| Formula | Symmetry | Method | Unscreened plasma energy of free electrons [eV] | Least unscreened plasma energy over polarisations [eV] | Lowest plasmon [eV] | Sunlight absorbed by an opaque piece [%] | Daylight through a 10 nm film [%] | Width of hyperbolic range [eV] |
|---|---|---|---|---|---|---|---|---|
| orthorhombic ordered Hf0.25Zr0.75Bi | Pmmn | r²SCAN+rVV10 | 4.22 | 2.61 | 16.65 | 47 | 20 | 0.03 |